We ran r²SCAN+rVV10 on one Si atom on a free-standing hexagonal BN monolayer with two adjacent atoms missing (remark: barely checked against measurements) and found that its E$_b$ (most stable site, vs. free atom, positive when bound) is 9.35 eV. When an F atom (in F2N; bonded to N; one of 2 alike) of reacted NF3 (split into F2N (on Ge) and F (on Ge)) on (OH + H)/Ge(100)-(2×1) (one pair per dimer, all OH on one side of the row) (adsorbate coverage of 0.78 per nm²) is calculated with PBEsol ΔSCF on r²SCAN+rVV10 geometries (remark: other products may be lower; less sure, as electrons probably drifted into a level that the hole pulls down), the F 1s core ionization energy (relative to the vacuum level of the surface with no adsorbate, calibrated using one experimental peak) is 690.78 eV. When the reaction O2 → O* + O* (dissociative adsorption) on bare W(110) (1.13 nm² cell) is calculated with r²SCAN+rVV10, the ΔE$_{ZPE}$ of the product state, referenced to the separated reactants is 0.04 eV. We ran HISS on a vacant O site in α-quartz germanium oxide (total spin moment of 0 μB in the +2 charge state and 1 μB in the +1 charge state) (remark: one charge is never the lowest (negative U); one vibration describes it poorly; an unsure charge correction; the carrier changes its orbital on the way; such barriers missed their lab check, and real ones can be far lower) and found that its classical hole capture barrier at charge +1 from the configuration coordinate diagram is 0.65 eV. When Sr+W co-substituted HfO$_2$ with the tetragonal P42/nmc structure (cation-site fractions: 6.25% Sr, 6.25% W) (0 GPa, Hf$_{28}$Sr$_2$W$_2$O$_{64}$ quasirandom supercell, single configuration) is calculated with HSE06 on r²SCAN+rVV10 geometries (remark: not checked against measurements; the tetragonal cell is distorted, and is tetragonal only on average), the calculated electronic band gap (counting any defect levels) is 4.18 eV. We ran r²SCAN+rVV10 on a free-standing (11-20) film of 8 cation layers cut from hexagonal (P-3m1) La2O3 (indexed on a 3.9 × 3.9 × 6.1 Å cell, with 4 H2O taken up on each face per 41 Å² cell) (remark: not checked against measurements; some molecules are loosely bound and turn easily; sensitive to the arrangement of H) and found that its average net Bader charge of H$_2$O with 1 cation neighbor at the higher-vacuum-level surface is -0.04 e. We ran r²SCAN on an In atom (bonded to 5 O; 3.78 Å from the defect) at interstitial H (charge -1; as a hydroxyl; nearest metals Zn at 2.5 Å, Ga at 2.5 Å, Zn at 2.5 Å, Ga at 2.7 Å and Zn at 3.0 Å) in amorphous indium gallium zinc oxide with an atomic ratio of In:Ga:Zn = 1:3:6 (remark: such values missed their lab check, which had only other elements; a learned potential made the glass; metals trap two of the electrons, and in HSE06 such forms are almost never as stable as charge +1; includes a lasting rearrangement of the glass) and found that its nuclear quadrupole interaction constant C_Q(¹¹⁵In) is -311 MHz and its EFG tensor asymmetry is 0.73. We ran r²SCAN on HSE06 geometries on a defect pair of La substituting for Zr and a vacant O site in ordered Hf$_{0.5}$Zr$_{0.5}$O$_2$ in Pc (polar orthorhombic phase, Hf and Zr in alternate (001) planes, charge 0, spin 1/2, on the O site with 1 Hf and 2 Zr at a mean 2.11 Å, about C1 symmetry, nucleus: O with 2 Zr at 2.11 to 2.34 Å and 2 Hf at 2.16 to 2.20 Å, 2.2 Å from the atom with the most spin) and found that its e²qQ/h for ¹⁷O is -0.89 MHz and its integrated spin magnetization in the atom's Voronoi volume is 0.081 electrons. We ran r²SCAN+rVV10 on the reaction CH3* + H* → CH4(g) (recombinative desorption) at two top atoms that face each other across a trough (Si-CH3 and Ge-H) on otherwise H-terminated Si(110) (calculated in a cell of 1.25 square nanometers) and found that its zero-point correction to the activation barrier (from the start of the path) is -0.07 eV and its change in zero-point energy on reaction to the separated products is 0.01 eV. When C_O with an additional F near the a-SiO$_2$/a-InGaZnO$_4$ interface, model 2 (6.6 Å into the a-InGaZnO$_4$ from interface 1) is calculated with r²SCAN (remark: one site in one model; includes a wider rearrangement of the stack; an unsure charge correction; not checked against measurements), the energy change on passivation, atoms exchanged with F$_2$ molecules, Fermi level at midgap of amorphous InGaZnO$_4$ (negative if exothermic) is -2.13 eV and the energy change on passivation from HF, evolving 1/2 H$_2$, with the Fermi level at midgap of amorphous InGaZnO$_4$ (exothermic < 0) is 0.68 eV. When a Si dangling bond (backed by one Ge, one O and one Si) with added F near the interface of SiO2 on Si0.5Ge0.5(001) strained to Si (d$_{int}$ = 0.7 Å (in Si$_{0.5}$Ge$_{0.5}$, from interface #2)) is calculated with r²SCAN (remark: one site in one model; shallow levels aren't counted; a lower structure may be missing), the stable charge from the valence band maximum to the conduction band minimum of Si$_{0.5}$Ge$_{0.5}$ is 0.00 e. When vacancy-compensated Sr-doped Pca2₁ Hf$_{0.75}$Zr$_{0.25}$O$_2$, Sr on 3.12% of cation sites and vacancies on 1.56% of O sites (zero external stress, single Hf$_{23}$Zr$_8$SrO$_{63}$ SQS cell, lowest-lying free (unconstrained) switching path found, 32-f.u. cell) is calculated with r²SCAN (remark: not checked against measurements), the ferroelectric switching energy barrier is 55.5 meV per formula unit.